HSE06 run on single silicon vacancy near the boundary between SiO₂ and (110) Si₀.₇₅Ge₀.₂₅ epitaxially strained to Si, 0.8 Å from interface 1 on the Si₀.₇₅Ge₀.₂₅ side, at a site with 1 O and 3 Si nearest neighbours (remark: one site in one model; one charge is only metastable; includes a wider rearrangement of the stack; this method missed its lab check) finished: transition level above valence band of Si0.75Ge0.25 (-1/-2) = 1.19 eV, transition level below conduction band of Si0.75Ge0.25 (-1/-2) = -0.29 eV, transition level above valence band of amorphous SiO2 (-1/-2) = 5.00 eV, transition level below conduction band of amorphous SiO2 (-1/-2) = 2.47 eV